Calculated properties

Formula	System	Functional	⟨S^2⟩ at 1.3 Å separation	⟨S^2⟩ at 1.4 Å separation	⟨S^2⟩ at 1.5 Å separation
single gas-phase pair of neutral O and Mg atoms	spin-polarized (unrestricted), lowest state found	scalar-relativistic r2SCAN	0.46	0.40	0.39